Computed values

compound; space group; case; functional; result
Ag2BaGeSSe3; P1, no. 1; -; GGA-PBEsol; frequency of the lowest Γ-point optical mode (negative values denote imaginary frequencies) 30.14 cm⁻¹
K2MgGeSe4; I-42m; +2.4% biaxial strain in the (110) plane; GGA-PBEsol; "frequency of the lowest Γ-point optical mode (negative values denote imaginary frequencies) 75.47 cm⁻¹; average electronic part of the relative permittivity 5.382; long-wavelength refractive index n∞ averaged over polarisation directions 2.320"